Calculated properties

According to PBEsol, Y4CGa2 in I4/mmm (on the lattice of Y4CSn2) has an electronic density of states near the Fermi level (within about 0.2 eV) of 0.794 states/eV per atom.
At the r2SCAN level, C4H7I2NTe2 in Cc (remark: without LO-TO splitting) shows a highest optical phonon frequency at Γ of 3169 cm-1.
In the lab, Bi (phase not stated) shows a band gap of 0.8 eV (monolayer, planar honeycomb bonded to SiC(0001), topologically nontrivial gap). According to HSE06, bismuth-IV (-3% uniaxial strain along [010], other dimensions held) has a calculated energy band gap of 0.00 eV.
According to PBEsol, Ti5Ni3Pd3Al in Imm2 (at 6 GPa) has an atomic volume of 13.4 Å³ per atom.
According to HSE06, BaHfSb2O8 in C2/m has an atomic volume of 17.5 Å³ per atom.
According to LDA, Pd6Cu2B in Fm-3m (+1% biaxial strain in the (001) plane) has an electronic density of states near the Fermi level (within about 0.2 eV) of 0.648 states/eV per atom.
According to MS2, Fe2Ni3Ge in P-3m1 (remark: doubtful: the cells may differ in a second way, such as a distortion that only some of them made, so their differences needn't come from the stated change) has an electronic density of states near the Fermi level (within about 0.4 eV) of 0.621 states/eV per atom, a degree of spin polarisation around EF of -34.11 % and a highest spin moment of any atom of 2.860 μ_B.
According to PBEsol, PbZr5C3Ge3 in P3m1 has an atomic volume of 20.0 Å³ per atom.